Compound  System  Theory  Remark  Shift of the vacuum level from the unmodified surface (against the potential deep in the slab) [eV]
HBr-adsorbed β-Si3N4(10-10) (0.8 molecules/nm², initially bare)  simulation cell with a 1.32 nm² cross-section parallel to the surface  rev-vdW-DF2//r²SCAN+rVV10  a rebuilt layer, which a real surface needn't reach  -0.17
HCl-adsorbed a-InGaZnO4 (3.4 HCl/nm², initially bare surface)  simulation cell with a 1.16 nm² cross-section parallel to the surface  HSE06//r²SCAN+rVV10  a rebuilt layer, which a real surface needn't reach; one patch of a glass that a learned potential made  -0.33
fluorinated MgO(111), with 13.1 bridging F per nm², after adsorbing 2.2 HF per nm²  0.92 nm² cell  HSE06//r²SCAN+rVV10  -  0.58
initially bare Ge(100), with buckled dimers (p(2×2)), after adsorbing 1.6 S per nm²  1.28 nm² cell  rev-vdW-DF2//r²SCAN+rVV10  a rebuilt layer, which a real surface needn't reach; r2SCAN+rVV10 missed its lab check on level shifts  0.09
initially bare α-Al2O3(0001) with 2.9 × 10¹⁴ O atoms/cm² each replaced by 2 Br  simulation cell with a 1.37 nm² cross-section parallel to the surface  HSE06//r²SCAN+rVV10  a rebuilt layer, which a real surface needn't reach  2.00
tetragonal SrTiO3(001) (SrO termination), clean at the outset, carrying 9.9 adsorbed HF per nm²  simulation cell with a 1.21 nm² cross-section parallel to the surface  HSE06//r²SCAN+rVV10  a rebuilt layer, which a real surface needn't reach  2.58
initially bare Si0.5Ge0.5(100), with buckled dimers (p(2×2)), after adsorbing 3.3 Cl per nm²  1.23 nm² cell  rev-vdW-DF2//r²SCAN+rVV10  one random arrangement of the alloy; r2SCAN+rVV10 missed its lab check on level shifts  0.64
initially bare GaN(10-10), after replacing 3.0 N per nm² by 3 Br each  simulation cell with a 0.99 nm² cross-section parallel to the surface  r²SCAN+rVV10  a rebuilt layer, which a real surface needn't reach  1.07
initially bare GaAs(110), after adsorbing 6.7 HCl per nm²  1.35 nm² cell  HSE06//r²SCAN+rVV10  a rebuilt layer, which a real surface needn't reach; r2SCAN+rVV10 missed its lab check on level shifts  -0.42
initially bare monoclinic WO3(001), after replacing 5.5 O per nm² by 2 Cl each  1.08 nm² cell  rev-vdW-DF2//r²SCAN+rVV10  a rebuilt layer, which a real surface needn't reach  0.10
4H-SiC(11-20) with 3.7 O per nm² adsorbed onto the initially bare surface  simulation cell with a 1.07 nm² cross-section parallel to the surface  r²SCAN+rVV10  a lower structure may exist; a rebuilt layer, which a real surface needn't reach; this method missed its lab check on level shifts  0.09
initially bare (110) surface of rutile GeO2 after exchanging 3.7 oxygen atoms per square nanometer for 2 bromine atoms apiece  simulation cell with a 1.07 nm² cross-section parallel to the surface  HSE06//r²SCAN+rVV10  a rebuilt layer, which a real surface needn't reach; sensitive to the slab's thickness; this coverage is unstable against its neighbours, or a lower structure was missed  0.00
a rearranged form of bare β-Ga2O3(010), after replacing 7.3 O per nm² by 2 F each  1.37 nm² cell  RPBE//r²SCAN+rVV10  a rebuilt layer, which a real surface needn't reach  0.72
Cl-covered In0.5Ga0.5As(110) at a coverage of 8.2 Cl atoms/nm², starting from the clean surface  simulation cell with a 1.46 nm² cross-section parallel to the surface  r²SCAN+rVV10  a rebuilt layer, which a real surface needn't reach; the alloy is an ordered stand-in; this method missed its lab check on level shifts  1.15
HBr-adsorbed bixbyite Y2O3(111) (3.1 HBr/nm², initially bare)  simulation cell with a 1.94 nm² cross-section parallel to the surface  RPBE//r²SCAN+rVV10  a rebuilt layer, which a real surface needn't reach  0.47
initially bare Si(111), with adatoms and rest atoms (2×2), after adsorbing 3.9 I per nm²  1.53 nm² cell  r²SCAN+rVV10  a rebuilt layer, which a real surface needn't reach; this method missed its lab check on level shifts  0.24
initially bare diamond(100), with symmetric dimers (2×1), after adsorbing 4.0 HF per nm²  simulation cell with a 1.01 nm² cross-section parallel to the surface  RPBE//r²SCAN+rVV10  r2SCAN+rVV10 missed its lab check on level shifts; r2SCAN+rVV10's magnetism here may be an artefact  -0.26